Calculated properties

Calculations on SiAt4O12 (space group P-1) with DFT (r2SCAN) yield a mean Bader basin volume (Si) of 2.6 Å³, a mean Bader basin volume (At) of 16.0 Å³ and a mean Bader basin volume (O) of 14.5 Å³. With DFT (r2SCAN), we obtain for La2AgZn3Al4 (space group P-4m2) a mean Bader basin volume (La) of 23.3 Å³, a mean Bader basin volume (Ag) of 26.0 Å³, a mean Bader basin volume (Zn) of 23.3 Å³ and a mean Bader basin volume (Al) of 15.0 Å³.